transition-state theory on rev-vdW-DF2//r2SCAN+rVV10 (no better than guessing on published processes) gives the initial uptake of trimethylaluminium with no inhibitor on bare Cu(111) versus amorphous Si₃N₄ with 4.3 NH₂ and 4.3 NH per nm² (10 Pa precursor partial pressure) (remark: this method missed its lab check on sticking probabilities; first steps on ideal surfaces, not a film's selectivity; one patch of a glass that a learned potential made; the limits are for a further step that takes 1 s or no time; the slab has a lower form; this approach missed its lab check on selectivity; uptake on Cu(111) may be too high) a lower limit of log10 of the uptake rate on Cu(111) over that on Si3N4 (150 °C) of -7.0, a lower limit of log10 of the uptake rate on Cu(111) over that on Si3N4 (250 °C) of -5.4, a lower limit of log10 of the uptake rate on Cu(111) over that on Si3N4 (350 °C) of -4.3, a upper limit of log10 of the uptake rate on Cu(111) over that on Si3N4 (150 °C) of 0.6, a upper limit of log10 of the uptake rate on Cu(111) over that on Si3N4 (250 °C) of 1.5 and a upper limit of log10 of the uptake rate on Cu(111) over that on Si3N4 (350 °C) of 1.9.